First-principles data

Q: What does TM give for tetragonal O4SeZn (I4_1/a, no. 88)?
A: The median energy of the optical transitions is 9.046 eV.

Task: estimate the DFT-PBEsol result for tetragonal AsBiCa2OSr2 (I4mm, no. 107) (under biaxial strain of -3% in the (110) plane).
Answer: median energy of the optical transitions 3.498 eV, energy relative to the unstrained cell 18.67 meV/atom and mean in-plane stress, positive in tension -3.964 GPa

Task: estimate the DFT-PBEsol result for double perovskite Sr2AlTaO6 (Fm-3m) (+1.5% biaxial strain in the (110) plane).
Answer: median energy of the optical transitions 8.517 eV, energy relative to the unstrained cell 5.744 meV/atom and mean in-plane stress, positive in tension 5.355 GPa

Task: estimate the DFT (r2SCAN) result for rhombohedral AlO6Sc3 (R3, no. 146).
Answer: median energy of the optical transitions 8.717 eV

Task: estimate the DFT (r2SCAN) result for wolframite InNbO4.
Answer: median energy of the optical transitions 7.488 eV

Task: estimate the DFT (r2SCAN) result for tetragonal perovskite O3SnSr (uniaxial strain ε = -1.2% along [110]).
Answer: median energy of the optical transitions 9.595 eV, energy relative to the unstrained cell 1.551 meV/atom and uniaxial stress, positive in tension -2.900 GPa

Q: What does DFT (r2SCAN) give for ilmenite-type ZnGeO3 (R-3) (-2.25% biaxial strain in the (11-20) plane)?
A: The median energy of the optical transitions is 10.98 eV, the energy relative to the unstrained cell is 11.76 meV/atom and the mean in-plane stress, positive in tension is -8.410 GPa.

Task: estimate the HSE06+BSE result for rhombohedral Al6As5P (R3, no. 146) (lattice fixed to that of Ga6PAs5).
Answer: median energy of the optical transitions 4.495 eV

Task: estimate the DFT (r2SCAN) result for tetragonal Fr2H4Ni (I4/mmm, no. 139) (pressurized to 4.5 GPa).
Answer: median energy of the optical transitions 7.642 eV

Q: What does DFT (r2SCAN) give for CdSnCl6 (R-3) (on the lattice of CdRhCl6)?
A: The median energy of the optical transitions is 8.876 eV.

Task: estimate the DFT (r2SCAN) result for SrP2PtO6 (R-3) (on the lattice of SrB2PtO6).
Answer: median energy of the optical transitions 6.779 eV

Q: What does HLE17 give for orthorhombic CO (Pnma, no. 62) (pressurized to 0.5 GPa)?
A: The median energy of the optical transitions is 10.83 eV.